When the Ga2Se5(10-1) surface (C2/m) (outermost layer half a plane of Se, subsurface Se and Se, from the bulk band edges) is calculated with r²SCAN+rVV10, the ionization energy is 5.46 eV.
We ran HSE on the (100) surface of rock-salt MgS (Fm-3m) (ending in MgS over MgS, from the bulk band edges) and found that its ionization energy is 5.98 eV.